Calculated properties

With optB88-vdW//rev-vdW-DF2, we obtain for the reaction SiH₂Cl₂* → SiHCl₂* + H* on Si-terminated NbSi₂(101̄2) precovered with 3.9 N(CH₃)₂ per nm² (A = 1.53 nm²) (remark: the same calculation in rev-vdW-DF2 missed its lab check on clean surfaces' barriers; the surface itself rearranges; the layer rearranges into a higher form than its reference, and a lower one may exist; getting through the layer probably has a higher barrier; it binds differently on the clean surface) a transition-state energy relative to that on the clean surface, both referenced to the gas phase of 0.59 eV.
Calculations on the oxidation of the Si–Si bond in the silicon cluster model Si(OH)₃-SiH(SiH₃)₂ by HO₂⁻ in aqueous solution (microsolvated by 3 additional H2O, c(etchant) = 1 mol/L, oxidation in multiple steps) with r²SCAN-D4/SMD//B3LYP-D4 (remark: this method missed its lab check) yield a ΔG of the reactant complex vs. separated reactants (25 °C) of -24.6 kJ mol⁻¹, a G(TS1) − G(separated reactants) for Si–O formation at 25 °C of 11.7 kJ mol⁻¹, a relative Gibbs energy of the intermediate adduct (25 °C, separated reactants taken as zero) of -6.6 kJ mol⁻¹, a Gibbs free energy of TS2 (Si–O formation, Si–Si and O–O cleavage, H transfer) relative to the separated reactants at 25 °C of -18.1 kJ mol⁻¹ and a ΔG of the product complex vs. separated reactants (25 °C) of -533.3 kJ mol⁻¹.
Calculations on a C substitutional on O next to a Ga substitutional on In in bixbyite indium oxide (Ia3̄) (charge +2, C1 symmetry, local vibrational mode: the 3rd highest of 3 found about its light atoms, mainly a stretch of Ga-C) with RPBE at r²SCAN's lattice (remark: its lab check passed, but had no case like this) yield a harmonic frequency of 782 1/cm.
Calculations on a Zr substitutional on Al next to a H interstitial in sapphire (alumina) (charge -2, spin 1, about C3 symmetry, nucleus: Al with 6 O at 1.83 to 2.02 Å, 3.44 Å from the atom with the most spin, mean of 3 alike) with HSE06 hybrid DFT yield a ²⁷Al quadrupolar coupling constant of -7.75 MHz, an EFG asymmetry parameter η of 0.15, a spin-up minus spin-down electron count in the atom's Voronoi cell of 0.004 electrons, a spin-up minus spin-down s occupation in the atom's PAW sphere of 0.001 electrons, a p-projected spin magnetization within the atom's PAW sphere of 0.001 electrons and a d-projected spin magnetization within the atom's PAW sphere of 0.001 electrons.